DFT results

Within r2SCAN+rVV10 with HSE06 band edges, interstitial Li in S2I2O11 (P21/c) (remark: further charges may be stable) is found to have an emission bandwidth at 300 K for hole capture by a center of charge 0 of 0.76 eV.
The (001) surface of Hg(NO3)I (Pnma) (ending in I over 2 O) was studied in r2SCAN+rVV10, where its surface energy equals 0.11 J/m2.
Within DFT-HSE06, substitutional Fe on the Sn site (Fe<sub>Sn</sub>) in Ba<sub>2</sub>TiSnO<sub>6</sub> (Fm-3m, no. 225) (remark: further charges may be stable) is found to have an acceptor ionization energy (0/−) of 0.75 eV, an acceptor level (0/−) below E<sub>c</sub> of 3.73 eV, a double acceptor level (−/2−) above E<sub>v</sub> of 2.67 eV and a double acceptor level (−/2−) below E<sub>c</sub> of 1.81 eV.
The (010) face of CdZnTeSe (Cc, no. 9) (CdTe termination above ZnSe, from the bulk band edges) was studied in r2SCAN+rVV10, where its conduction band minimum below the vacuum level equals 4.30 eV.
Within DFT-HSE06, Cl on Te's site next to a vacancy of Te in zinc-blende CdTe (F-43m) (remark: the host may rearrange around Cl_Te–v_Te(-1)) is found to have an association energy (n-type limit, E<sub>F</sub> = E<sub>c</sub>, positive means attraction) of 0.50 eV.
Within DFT-r2SCAN, the (10-10) face of kagome CoSn (Sn termination above 2 Co) is found to have a work function of 4.51 eV.
Within DFT-r2SCAN, a single scandium impurity atom in FeB-type TiSi (remark: it replaces Ti) is found to have a dissolution energy at saturation of 0.39 eV and a volume change of 5.8 Å³ per solute atom.
Within PBE0, substitutional P on the Si site neighboring substitutional P on the Si site (P<sub>Si</sub>–P<sub>Si</sub>) in hafnon (HfSiO<sub>4</sub>) is found to have a transition level (2+/0) above E<sub>v</sub> of 5.86 eV and a transition level (0/2−) above E<sub>v</sub> of 6.43 eV.